1. S2 Sb2 Te1, two-dimensional structure: rev-vdW-DF2 IP 6.1 eV